- originally adsorbate-free (111) facet of bixbyite In₂O₃ after an uptake of 5.1 HBr per nm², 1.78 nm² surface cell: r²SCAN+rVV10 (remark: a rebuilt layer, which a real surface needn't reach; from a provisional projection) mean ICOHP for Br-In pairs where the added Br binds to 2 In -2.91 eV, mean bromine–indium bond order (ICOBI) for added bromine bound to 2 In 0.44
- InP(110) slab with 6.1 HBr per nm² adsorbed on its originally bare surface, 1.47 nm² surface cell: r²SCAN+rVV10 (remark: a rebuilt layer, which a real surface needn't reach; from a provisional projection) mean ICOHP for Br-In pairs where the added Br binds to 1 In -5.23 eV, mean bromine–indium bond order (ICOBI) for added bromine bound to 1 In 0.86